Calculated properties

When LiAu3 in I4/mmm is calculated with PBE, the density is 14.53 g/cm³, the mean NN distance is 2.847 Å, the unit-cell parameter a is 4.027 Å, the unit-cell edge length c is 8.430 Å and the mean bond length between the Au site and its 12 nearest neighbours is 2.892 Å.